Calculated properties

compound, space group, method, result
LuIrSi, Pnma, r2SCAN, n(Si 3p) per atom summed over filled states 2.9; centre of gravity of the occupied Si 3p states with respect to the Fermi energy -3.93 eV
MgIn3Sn3, R-3, r2SCAN, n(Sn 5p) per atom summed over filled states 2.5; centre of gravity of the occupied Sn 5p states with respect to the Fermi energy -3.18 eV
Sc4AuIn3, P4/mmm, r2SCAN, n(Sc 3d) per atom summed over filled states 1.9; centre of gravity of the occupied Sc 3d states with respect to the Fermi energy -1.73 eV; n(Au 5d) per atom summed over filled states 9.6; centre of gravity of the occupied Au 5d states with respect to the Fermi energy -5.27 eV; n(In 5s) per atom summed over filled states 1.2; centre of gravity of the occupied In 5s states with respect to the Fermi energy -5.95 eV
La2Zn2In, P4/mbm, r2SCAN, n(In 5s) per atom summed over filled states 1.3; centre of gravity of the occupied In 5s states with respect to the Fermi energy -5.40 eV; n(In 5p) per atom summed over filled states 2.7; centre of gravity of the occupied In 5p states with respect to the Fermi energy -1.63 eV
C10H13NO3, P-1, r2SCAN+rVV10, n(N 2p) per atom summed over filled states 2.6; mean energy of the filled nitrogen 2p states measured from the valence band edge -7.10 eV
Ca3Au4In2, C2/m, r2SCAN, n(Au 5d) per atom summed over filled states 9.7; centre of gravity of the occupied Au 5d states with respect to the Fermi energy -4.66 eV; n(In 5s) per atom summed over filled states 1.5; centre of gravity of the occupied In 5s states with respect to the Fermi energy -5.48 eV; n(In 5p) per atom summed over filled states 2.7; centre of gravity of the occupied In 5p states with respect to the Fermi energy -2.51 eV
Ag2Zn8Ga, C2/m, r2SCAN, n(Ga 4p) per atom summed over filled states 3.4; centre of gravity of the occupied Ga 4p states with respect to the Fermi energy -4.01 eV
SrAgZn2Sn, Imm2, r2SCAN, n(Ag 4d) per atom summed over filled states 9.9; centre of gravity of the occupied Ag 4d states with respect to the Fermi energy -5.05 eV; n(Zn 3d) per atom summed over filled states 10; centre of gravity of the occupied Zn 3d states with respect to the Fermi energy -7.39 eV; n(Sn 5s) per atom summed over filled states 1.7; centre of gravity of the occupied Sn 5s states with respect to the Fermi energy -7.39 eV
C24H32N2O4, P-1, r2SCAN+rVV10, n(C 2p) per atom summed over filled states 2.8; mean energy of the filled carbon 2p states measured from the valence band edge -5.27 eV; n(H 1s) per atom summed over filled states 0.7; mean energy of the filled hydrogen 1s states measured from the valence band edge -5.66 eV; n(O 2p) per atom summed over filled states 4.5; mean energy of the filled oxygen 2p states measured from the valence band edge -4.96 eV
CmRuCu, Imma, r2SCAN, n(Cu 3d) per atom summed over filled states 9.7; centre of gravity of the occupied Cu 3d states with respect to the Fermi energy -3.23 eV
YMg2Pd, Cmcm, r2SCAN, n(Y 4d) per atom summed over filled states 2.4; centre of gravity of the occupied Y 4d states with respect to the Fermi energy -1.77 eV; n(Pd 4d) per atom summed over filled states 9.5; centre of gravity of the occupied Pd 4d states with respect to the Fermi energy -3.45 eV
Mn5Co6Al, Cmmm, r2SCAN, n(Mn 3d) per atom summed over filled states 5.8; centre of gravity of the occupied Mn 3d states with respect to the Fermi energy -2.13 eV; n(Co 3d) per atom summed over filled states 7.9; centre of gravity of the occupied Co 3d states with respect to the Fermi energy -1.80 eV; n(Al 3p) per atom summed over filled states 2.7; centre of gravity of the occupied Al 3p states with respect to the Fermi energy -3.54 eV
Sc2MgAu2Zn2Al, P-4m2, r2SCAN, n(Al 3p) per atom summed over filled states 3.0; centre of gravity of the occupied Al 3p states with respect to the Fermi energy -3.54 eV
La2In3Ge2, C2/m, r2SCAN, n(La 5d) per atom summed over filled states 2.3; centre of gravity of the occupied La 5d states with respect to the Fermi energy -2.15 eV; n(La 4f) per atom summed over filled states 0.1; centre of gravity of the occupied La 4f states with respect to the Fermi energy -1.54 eV; n(In 5s) per atom summed over filled states 1.2; centre of gravity of the occupied In 5s states with respect to the Fermi energy -5.11 eV
La2ZnGe3, Pmm2, r2SCAN, n(La 5d) per atom summed over filled states 2.3; centre of gravity of the occupied La 5d states with respect to the Fermi energy -2.16 eV; n(La 4f) per atom summed over filled states 0.1; centre of gravity of the occupied La 4f states with respect to the Fermi energy -1.79 eV; n(Zn 3d) per atom summed over filled states 9.9; centre of gravity of the occupied Zn 3d states with respect to the Fermi energy -7.85 eV
Y2RhCuAl4, Amm2, r2SCAN, n(Y 4d) per atom summed over filled states 2.1; centre of gravity of the occupied Y 4d states with respect to the Fermi energy -2.24 eV; n(Rh 4d) per atom summed over filled states 8.5; centre of gravity of the occupied Rh 4d states with respect to the Fermi energy -2.92 eV; n(Cu 3d) per atom summed over filled states 9.7; centre of gravity of the occupied Cu 3d states with respect to the Fermi energy -3.80 eV
Ag5IF4, C2/m, r2SCAN, n(Ag 4d) per atom summed over filled states 9.9; mean energy of the filled silver 4d states measured from the valence band edge -2.24 eV; n(I 5p) per atom summed over filled states 5.3; mean energy of the filled iodine 5p states measured from the valence band edge -3.05 eV; n(F 2p) per atom summed over filled states 5.7; mean energy of the filled fluorine 2p states measured from the valence band edge -3.91 eV
Ba3Au2Zn, P4/mmm, r2SCAN, n(Ba 5p) per atom summed over filled states 6.0; centre of gravity of the occupied Ba 5p states with respect to the Fermi energy -14.25 eV; n(Au 5d) per atom summed over filled states 9.9; centre of gravity of the occupied Au 5d states with respect to the Fermi energy -4.53 eV; n(Zn 3d) per atom summed over filled states 10; centre of gravity of the occupied Zn 3d states with respect to the Fermi energy -7.21 eV
ferrous fluoroborate, C2/m, r2SCAN+U+rVV10, n(Fe 3d) per atom summed over filled states 6.1; mean energy of the filled iron 3d states measured from the valence band edge -3.16 eV; n(B 2p) per atom summed over filled states 0.8; mean energy of the filled boron 2p states measured from the valence band edge -7.25 eV; n(F 2p) per atom summed over filled states 5.5; mean energy of the filled fluorine 2p states measured from the valence band edge -5.03 eV
C11H9F3RuS, P-1, r2SCAN+rVV10, n(Ru 4d) per atom summed over filled states 6.8; mean energy of the filled ruthenium 4d states measured from the valence band edge -0.78 eV; n(C 2p) per atom summed over filled states 2.7; mean energy of the filled carbon 2p states measured from the valence band edge -5.13 eV; n(H 1s) per atom summed over filled states 0.7; mean energy of the filled hydrogen 1s states measured from the valence band edge -6.66 eV
Na2GaAs2, C2/m, r2SCAN, n(Ga 4s) per atom summed over filled states 1.1; centre of gravity of the occupied Ga 4s states with respect to the Fermi energy -7.26 eV; n(Ga 4p) per atom summed over filled states 1.9; n(As 4s) per atom summed over filled states 1.6; centre of gravity of the occupied As 4s states with respect to the Fermi energy -10.93 eV; n(As 4p) per atom summed over filled states 4.0
Ti6CuAl5, Cmmm, r2SCAN, n(Ti 3d) per atom summed over filled states 3.0; centre of gravity of the occupied Ti 3d states with respect to the Fermi energy -1.77 eV; n(Cu 3d) per atom summed over filled states 9.6; centre of gravity of the occupied Cu 3d states with respect to the Fermi energy -3.37 eV; n(Al 3p) per atom summed over filled states 2.5; centre of gravity of the occupied Al 3p states with respect to the Fermi energy -3.11 eV
Re3N, P-6m2, r2SCAN, n(Re 5d) per atom summed over filled states 5.7; centre of gravity of the occupied Re 5d states with respect to the Fermi energy -3.72 eV; n(N 2p) per atom summed over filled states 4.1; centre of gravity of the occupied N 2p states with respect to the Fermi energy -7.03 eV
TaMo3, Imma, r2SCAN, n(Ta 5d) per atom summed over filled states 3.9; centre of gravity of the occupied Ta 5d states with respect to the Fermi energy -2.44 eV; n(Mo 4d) per atom summed over filled states 5.2; centre of gravity of the occupied Mo 4d states with respect to the Fermi energy -2.60 eV